DFT results

methylated amorphous SiO2 (a model of SiOCH), with 2.8 Si-CH3 and 1.4 OH per nm², reaction BuNH2 → C4H10N* + H* (by N-H scission, opening one of the surface's Si-O bonds; BuNH2 = butylamine), 1.45 nm² cell, gas at 10 Pa | transition-state theory on r2SCAN+rVV10 (remark: this method missed its lab check on sticking probabilities; a lower path may exist; one patch of a glass that a learned potential made; the product can fall back, so it assumes a further step that takes 1 s; the slab may have a lower form; with estimated vibrations) | base-10 logarithm of the per-site net rate in s⁻¹ at 150 °C, assuming no competing reactions: -9.2 | base-10 logarithm of the per-site net rate in s⁻¹ at 250 °C, assuming no competing reactions: -10.0 | base-10 logarithm of the per-site net rate in s⁻¹ at 350 °C, assuming no competing reactions: -10.7 | base-10 logarithm of the per-site net rate in s⁻¹ at 450 °C, assuming no competing reactions: -11.2
amorphous Ta2O5 surface with an OH density of 4.7 nm⁻², reaction O-H* + Ru(EtCp)2 → O-Ru(EtCp)* + EtCpH (Ru(EtCp)2 = bis(ethylcyclopentadienyl)ruthenium) at a full inhibitor layer of acetylacetone (enol) (bound by Hacac + OH* → C5H7O2* + H2O; 3.1 per nm²), less one molecule per cell,, lateral cell area 1.27 nm², under 10 Pa of gas | transition-state theory on rev-vdW-DF2//r2SCAN+rVV10 (remark: not checked against measurements; a lower path may exist; one patch of a glass that a learned potential made; the slab has a lower form; with estimated vibrations) | base-10 logarithm of the per-site net rate in s⁻¹ at 150 °C, assuming no competing reactions: -20.5 | base-10 logarithm of the per-site net rate in s⁻¹ at 250 °C, assuming no competing reactions: -17.1 | base-10 logarithm of the per-site net rate in s⁻¹ at 350 °C, assuming no competing reactions: -14.7
bare Cu(111), reaction AlMe2(OiPr) → C5H12AlO* + H* (by C-H scission; AlMe2(OiPr) = isopropoxodimethylaluminium), 0.88 nm² cell, gas at 10 Pa | transition-state theory on rev-vdW-DF2//r2SCAN+rVV10 (remark: this method missed its lab check on sticking probabilities; assumes that the H is carried off) | base-10 logarithm of the per-site net rate in s⁻¹ at 150 °C, assuming no competing reactions: 3.9 | base-10 logarithm of the per-site net rate in s⁻¹ at 250 °C, assuming no competing reactions: 3.1 | base-10 logarithm of the per-site net rate in s⁻¹ at 350 °C, assuming no competing reactions: 2.4 | base-10 logarithm of the per-site net rate in s⁻¹ at 450 °C, assuming no competing reactions: 1.9
amorphous Al2O3 with 7.2 OH per nm², reaction O-[C3H9Si]* + Mo(NtBu)2(NMe2)2 → O-Mo(NtBu)2(NMe2)* + [C3H9Si]NMe2 (Mo(NtBu)2(NMe2)2 = bis(tert-butylimido)bis(dimethylamido)molybdenum) at a full inhibitor layer of (dimethylamino)trimethylsilane (bound by SiMe3(NMe2) + H* → SiC3H9* + C2H7N; 2.7 per nm²), less one molecule per cell,, 1.11 nm² cell, gas at 10 Pa | transition-state theory on rev-vdW-DF2//r2SCAN+rVV10 (remark: not checked against measurements; crowded by its periodic images; one patch of a glass that a learned potential made; the slab has a lower form; with estimated vibrations) | base-10 logarithm of the per-site net rate in s⁻¹ at 150 °C, assuming no competing reactions: -15.6 | base-10 logarithm of the per-site net rate in s⁻¹ at 250 °C, assuming no competing reactions: -13.7 | base-10 logarithm of the per-site net rate in s⁻¹ at 350 °C, assuming no competing reactions: -12.4